Computed values

Si (silicon) (Fd$\bar{3}$m, #227), Cr substituting for Si at the Lomer dislocation, Burgers vector 1/2⟨110⟩, line along ⟨110⟩, glide plane (001), core structure: 5/7 ring, one defect per 15.4 Å of line; r2SCAN (remark: the crystal between the cell's cores is strongly sheared); distance from Cr to its nearest atom (in the bulk, charge 0): 2.41 Å; Löwdin charge of Cr (in the bulk, charge 0): 0.72 e; Hirshfeld moment of Cr (in the bulk, charge 0): 2.75 μB; relaxation volume (in the bulk, charge 0): 3.4 Å³